Task: estimate the r2SCANh result for Ti3B8O6N8 (P-3).
Answer: theoretical direct gap Eg^dir 1.97 eV, density ρ 2.79 g/cm3 and energy above the lowest-energy combination of other phases 71 meV per atom

Task: estimate the hybrid DFT (HSE06) result for BaSr8CaSi4Se8 (P21/m).
Answer: theoretical direct gap Eg^dir 1.66 eV and theoretical electronic band gap Eg with SOC included 1.61 eV